We ran HISS on PdScP(10$\bar{1}$0) (P$\bar{6}$2m, hexagonal) (t$_{film}$ = 17.0 Å) and found that its WF is 2.66 eV.

We ran BEEF-vdW on Al$_4$Ga$_4$Mg$_5$ (I4/m, tetragonal) and found that its theoretical bandgap energy is 0.00 eV.

We ran DFT (LDA) on an Ag substitutional in fcc elemental iron (Fm$\bar{3}$m, cubic) (1 of 27 replaced) and found that its DOS near E$_F$ (about ±0.4 eV) is 1.623 states/eV per atom, its degree of spin polarisation around E$_F$ is -27.27 %, its net spin magnetic moment per cell is 65.3 μB and its largest on-site spin moment is 2.492 μB.

We ran AM05 on P substituting for C in dititanium carbide (Fd$\bar{3}$m, cubic) (25% P doping) and found that its DOS near E$_F$ (about ±0.4 eV) is 0.782 states/eV per atom.

When dibarium nitride(11$\bar{2}$0) (R$\bar{3}$m, rhombohedral) (t$_{film}$ = 7.9 Å) is calculated with DFT (r2SCAN) (remark: doubtful: it includes the strain energy of another functional's geometry), the surface energy σ is 0.23 J m⁻².

We ran hybrid DFT (HSE06) on CaAuBi2 (I4/mmm) and found that its DOS near E$_F$ (about ±0.2 eV) is 0.467 states/eV per atom.

We ran r²SCAN+SOC on IrCaSr$_2$(010) (Pnma, orthorhombic) (t$_{film}$ = 9.7 Å) and found that its surface energy σ is 0.43 J m⁻².

We ran vdW-DF3-opt1 on NbTiSi (P31m, trigonal) and found that its DOS near E$_F$ (about ±0.4 eV) is 0.793 states/eV per atom.